Crystal & Space group & Case & Theory & Remark & Result \\
\hline
H-transfer step from adsorbed CH₂CCCHCHC to the Rh(211) surface, CH₂CCCHCHC* → CHCCCHCHC* + H* & - & - & rev-vdW-DF2 & - & C-H bond length in the transition state (breaking bond) 1.52 Å; absolute value of the transition-state imaginary frequency, frozen slab 865 1/cm; net charge on the adsorbate at the saddle point (Bader partitioning) -0.87 e; zero-point vibrational energy correction to the forward reaction barrier -0.20 eV \\
Si(111) with one F bonded to every outermost Si atom & - & etch step (*Si)3Si• + CF3I(g) → (*Si)3SiI + CF3(g) (the dangling bond taking I from CF3I), cell area 1.15 nm² & HSE06-D3(BJ)//r2SCAN+rVV10 with a CCSD(T) cluster correction & this method missed its lab check on barriers; no saddle was found; semilocal DFT tends to lower or remove radicals' barriers; the barrier from the intact adsorbed state is unknown & E_a,overall (largest rise from any state to a later one, incl. desorption) 0.10 eV \\
wurtzite GaN doped with 41.7% Y on the cation sites & - & zero external stress, random alloy modelled by one Ga₂₈Y₂₀N₄₈ SQS & DFT (PBEsol) & not checked against measurements & cell parameter a 3.457 Å; lattice constant c 5.315 Å \\
amorphous In-Ga-Zn oxide (In:Ga:Zn = 2:1:2) & - & Zn atom (bonded to 4 O; 3.59 Å from the defect) at an O vacancy holding one H (charge +1; as H on metal; the missing O was bonded to 3 In and 1 Ga; nearest metals Ga at 1.9 Å, In at 2.2 Å, In at 2.4 Å, In at 2.5 Å and Ga at 3.4 Å) & r2SCAN meta-GGA & such values missed their lab check; a learned potential made the glass & electric quadrupole interaction constant C_Q(⁶⁷Zn) 23.4 MHz; electric-field-gradient (EFG) asymmetry η 0.15 \\
removal of one chlorine atom from an isolated GeH₂Cl₂ molecule to leave GeH₂Cl & - & - & PBE0-D3(BJ)//ωB97X-D3(BJ) & not checked against measurements & ΔE_diss(0 K) 4.04 eV \\
a-Si₃N₄ slab terminated by NH₂ (4.3 nm⁻²) and NH (4.3 nm⁻²) & - & reaction N-H* + HfCl4 → N-HfCl3* + HCl at a full inhibitor layer of 1,2-ethanedithiol (bound by ethanedithiol + NH2* → C2H5S2* + NH3; 3.4 per nm²), supercell area of 1.16 nm² & r2SCAN+rVV10 & not checked against measurements; from a constrained structure, not a true saddle; its edge-sharing tetrahedra may be unusually reactive; one patch of a glass that a learned potential made; the reference layer relaxed to a lower form; the slab has a lower form & ΔE_TS (vs. separated reactants) 0.79 eV; energy barrier with respect to the adsorbed state 2.05 eV; ΔE_TS = E_TS(with inhibitor) − E_TS(without inhibitor), best site on each surface 2.08 eV \\
the transition state for diffusion of O into the Si-terminated Mo3Si(110) surface & - & 1.5 O atoms/nm², between its most stable site on the surface and that up to 2.15 Å deep & rev-vdW-DF2 & - & O vibrational frequency (lower of two transverse modes, frozen lattice) 384 1/cm; larger of the two oxygen normal-mode frequencies transverse to the reaction path with the host immobilized 684 1/cm \\
polar Pca2₁ phase of ZrO₂ with 6.25 cat.% Gd and compensating vacancies on 1.56% of O sites & - & (001) film, ε_xx = ε_yy = +1%, single SQS cell (Zr₃₀Gd₂O₆₃) & HSE06 on r2SCAN+rVV10 geometries & not checked against measurements; 4f levels left out & calculated band gap (counting any defect levels) 5.0 eV \\
thermal ALD of Mo on Mo(110) from MoOF4, then (CH3)2NNH2 & - & doses: 10 Pa for 2 s then 100 Pa for 10 s, with 5 s purges & a mean-field microkinetic model on r2SCAN+rVV10//rev-vdW-DF2 (worse than guessing on published processes) & this model missed its lab check; saturation is unsure, as dense layers rebuild the surface; no growth of Mo, with solid MoF3 favoured; that may be false, as this functional puts deposition too far uphill & net Mo loading per cycle at T = 200 °C 0.00 atoms/nm²; net Mo loading per cycle at T = 300 °C 0.00 atoms/nm²; net Mo loading per cycle at T = 400 °C 0.00 atoms/nm² \\
monoclinic HfO2 & P21/c & C on O's site next to Zr on Hf's site, charge +3, at a 3-fold site of O, C1 symmetry, local vibrational mode: the 2nd highest of 2, mainly a stretch of O-C & r2SCAN meta-GGA & - & fraction of the mode's kinetic energy localized on the defect's C atom 0.64; fraction of the mode's kinetic energy on one O atom 1.41 Å from the defect C atom 0.26; fraction of the mode's kinetic energy on one O atom 1.39 Å from the defect C atom 0.05 \\
elementary step SiH₂CH₂CHCH₂* → CH₂CHCH₂* + SiH₂* on Si-terminated PtSi(011) (b < a < c setting) & - & - & RPBE//rev-vdW-DF2 & not checked against measurements & reaction energy E_rxn, non-interacting separate adsorbates 0.19 eV \\
RuO₄* on Al-terminated RuAl(100) precovered by CH₃* at 2.8 nm⁻² & - & A = 1.07 nm² & optB88-vdW//rev-vdW-DF2 & the same calculation in rev-vdW-DF2 missed its lab check on clean surfaces; the surface itself rearranges & E_ad (negative = bound) -8.21 eV; ΔE_ads relative to the clean surface (positive = weaker adsorption) 0.14 eV \\
polar orthorhombic (Pca21) Hf₀.₅Zr₀.₅O₂ & - & (011)-oriented film, ε = -1% (biaxial), one Hf₁₆Zr₁₆O₆₄ special quasirandom structure, monodomain, x1 along the long cell axis, x3 along P referenced to fluorite & r2SCAN meta-GGA & not checked against measurements & e33 -1.33 C/m2; e31 -1.44 C/m2; e32 -1.52 C/m2; e15 -0.17 C/m2; e24 0.75 C/m2 \\
wurtzite GaN & P63mc & B on Ga's site next to interstitial N, charge +1, spin 1, about Cs symmetry, nucleus: N with 1 N at 1.27 Å, 1 B at 1.61 Å and 1 Ga at 2.12 Å, part of the defect and with the most spin & HSE06 hybrid DFT & - & isotropic ¹⁴N hfcc 17.9 MHz; ¹⁴N anisotropic hyperfine constant b (A∥ = a + 2b) 13.8 MHz; ¹⁴N nuclear quadrupole coupling constant 0.79 MHz; EFG asymmetry (V_xx − V_yy)/V_zz 0.13; site spin magnetisation (Voronoi-cell integration) 0.826 electrons; spin-up minus spin-down s occupation in the atom's PAW sphere 0.022 electrons \\
wurtzite cadmium(II) selenide & - & interstitial Cl & r2SCAN+rVV10 with HSE06 band edges & a lower state may be missing; spin-orbit coupling matters here, and is left out; the guest may have taken a host atom's site & (+/-) charge transition level above the VBM 0.79 eV; (+/-) charge transition level below the CBM 0.79 eV \\
neutral Cd atom interacting with a neutral In atom in vacuum & - & lowest-lying state found, rV(r)/(Z_1Z_2) in atomic units & scalar-relativistic r2SCAN & not checked against measurements & screening function φ(0.35 Å) 0.0925; screening function φ(0.4 Å) 0.0731; screening function φ(0.45 Å) 0.0595; screening function φ(0.5 Å) 0.0493; screening function φ(0.6 Å) 0.0338; screening function φ(0.7 Å) 0.0226 \\
polar Pca2₁ phase of ZrO₂ with 3.12 cat.% Be and compensating vacancies on 1.56% of O sites & - & zero pressure, single Zr₃₁BeO₆₃ SQS realization, uniform (no nucleation or domain walls) switching via Pbcm with through-plane O displacement past the cations & r2SCAN meta-GGA & not checked against measurements & transition-state energy for polarization switching, relative to the initial polar state 150.4 meV per formula unit; ΔE between final and initial polarization states, E_final − E_initial, with dopants kept on their original sites 14.3 meV per formula unit; spontaneous polarisation along c, taken as half the switched charge 71.8 μC/cm2 \\
unpassivated germanium (100) in the p(2×2) tilted-dimer structure & - & Hf atom (in C9H24HfN3; bonded to 3 N, and to 2 Ge of the surface) of the adsorbed product of the step Hf(NEtMe)4 → Hf(NEtMe)3* + NEtMe*, adsorbed at a surface density of 0.78 × 10¹⁴ per cm² & PBEsol ΔSCF on r2SCAN+rVV10 geometries & its lab check passed, but had no case like this; its calibration, in a metal, may not carry over; the product may have lower forms; less sure, as electrons probably drifted into a level that the hole pulls down; less sure for a transition metal in a compound & Hf 4f7/2 binding energy (referenced to the vacuum level of the adsorbate-free surface, calibrated to one measured line) 20.35 eV \\
Si0.5Ge0.5(100)-(2×1), with one H on each dimer atom & - & reaction Ge-H* + SiH2Cl2 → Ge-SiH2Cl* + HCl, 1.22 nm² cell, gas at 10 Pa & transition-state theory on ωB97M-V//r2SCAN+rVV10 & r2SCAN+rVV10 missed its lab check on sticking probabilities; one random arrangement of the alloy; with estimated vibrations & decadic logarithm of the rate coefficient in s⁻¹ for reaction out of the adsorbed state at 250 °C -5.8 \\
gaseous In(SH)2 & - & name: bis(sulfanyl)indium & binary-encounter-Bethe (BEB) theory on Hartree-Fock orbitals with an ωB97M-V threshold & not checked against measurements & maximum total EI cross section 12.2 Å²; peak position of the electron-impact ionization cross section 63 eV \\
reaction Ta((CH3)3CNH)(NH)* → Ta((CH3)3CN)(NH)* + H* on N-terminated ε-TaN(10-11) & - & - & harmonic transition-state theory on r2SCAN+rVV10//rev-vdW-DF2 & the same calculation in rev-vdW-DF2 missed its lab check on barriers & decadic logarithm of the forward rate coefficient in s⁻¹ at 200 °C 5.7; decadic logarithm of the forward rate coefficient in s⁻¹ at 300 °C 6.9; decadic logarithm of the forward rate coefficient in s⁻¹ at 400 °C 7.8; log₁₀(k_−1/s⁻¹), reverse step, per site with θ = 1 for each reacting adsorbate, T = 300 °C -1.7 \\
Ge-doped InP (F-43m, 6.25% of In sites substituted, 1.2×10²¹ cm⁻³) & - & non-SOC calculation, ordered array of charge-neutral dopants, undoped r2SCAN+rVV10 cell parameters & LAK on r2SCAN geometries & not checked against measurements; its carriers are neither clearly free nor bound & spin magnetic moment per dopant atom 0.79 Bohr magnetons; Ge magnetic moment 0.15 Bohr magnetons; spin moment on the atoms adjacent to Ge 0.24 Bohr magnetons \\
adsorbed cyclo-CH(CH₃)CH₂CH₂CH₂CH₂ on the (111) surface of iridium & - & - & optB88-vdW//rev-vdW-DF2 & the same calculation in rev-vdW-DF2 missed its lab check & E_ad (negative = bound) -0.87 eV; formation energy referenced to gas-phase CH₄ and H₂ 3.15 eV \\
dissociation of gaseous CFBr₂⁺ into CBr₂ and F⁺ & - & - & ωB97M-V//ωB97X-D3(BJ) & not checked against measurements & energy change on dissociation at 0 K 13.74 eV \\
amorphous InZnO_x (In/Zn = 1/1) & - & O atom (neighbours In at 2.07 Å (which has 5 O), Zn at 2.12 Å (4 O), In at 2.21 Å (6 O), In at 2.55 Å (5 O); 2.93 Å from the defect) at an O vacancy (charge +2; the missing O was bonded to 3 In; nearest metals In at 1.9 Å, In at 2.1 Å, In at 2.6 Å, Zn at 2.9 Å and Zn at 3.3 Å) & HSE06 on r2SCAN geometries & such values missed their lab check; a learned potential made the glass & C_Q(¹⁷O) -2.80 MHz; electric-field-gradient (EFG) asymmetry η 0.71 \\
HCN adsorbed on Si-terminated C54-TiSi2(111) & - & - & r2SCAN+rVV10//rev-vdW-DF2 & the same calculation in rev-vdW-DF2 missed its lab check on binding energies & harmonic Gibbs free energy of adsorption at 10 Pa and 200 °C -0.39 eV; harmonic Gibbs free energy of adsorption at 10 Pa and 300 °C -0.12 eV; harmonic Gibbs free energy of adsorption at 10 Pa and 400 °C 0.14 eV \\
amorphous In-Ga-Zn oxide (In:Ga:Zn = 4:1:1) & - & In atom (neighbours O at 2.10, 2.15, 2.25, 2.28 and 2.29 Å; H at 2.09 Å; nearest metal Zn at 3.14 Å; 2.09 Å from the defect) at an O vacancy holding two H (charge 0; as two H on metals; the missing O was bonded to 3 In and 1 Ga; nearest metals In at 2.2 Å, In at 2.2 Å, In at 2.2 Å, Ga at 2.3 Å and In at 3.1 Å) & r2SCAN meta-GGA & such values missed their lab check, which had only other elements; a learned potential made the glass & C_Q (e²qQ/h) of ¹¹⁵In 199 MHz; electric-field-gradient (EFG) asymmetry η 0.62 \\
wurtzite AlN with B on 12.5% of the cation sites and Gd on 12.5% of the cation sites & - & stress-free, one quasi-random Al36B6Gd6N48 cell & r2SCAN+rVV10 & - & ECN(Al) 3.9; average bond length l_av of Al 1.898 Å; ECN(Gd) 4.0; average bond length l_av of Gd 2.228 Å; ECN(B) 3.1; average bond length l_av of B 1.529 Å \\
OH-terminated amorphous Al₂O₃ (7.2 OH nm⁻²) & - & reaction O-H* + RuCpEt(CO)2 → O-Ru(C5H5)(CO)2* + C2H6 (RuCpEt(CO)2 = dicarbonyl(cyclopentadienyl)(ethyl)ruthenium), supercell area of 1.11 nm² & r2SCAN+rVV10 & one patch of a glass that a learned potential made; the slab has a lower form & d_Ru-O (new bond, product state) 2.07 Å \\
[Zn(NH₃)₆]²⁺(aq) & - & geometry: octahedral, multiplicity: 1 & B3LYP-D4/C-PCM with 12 explicit outer waters & - & average Zn–NH3 bond length 2.218 Å; number of H-bonds donated by the solute to the outer waters 5; number of hydrogen bonds accepted from outer-sphere water molecules 0.00 \\
gas-phase reaction ZnH(NMe2) → Zn + HNMe2 & - & - & PBE0-D3(BJ) & not checked against measurements & H_TS − H_reactants at 298 K, single step 229.7 kJ mol⁻¹; ΔS^‡ for one step at 298 K, 1 bar 4 J/(mol K) \\
process LuOCl(g) + e⁻ → LuCl(g) + O⁺(g) + 2e⁻ & - & - & r2SCAN-D4//ωB97X-D3(BJ) & not checked against measurements & 0 K thermochemical limit for the reaction 19.81 eV \\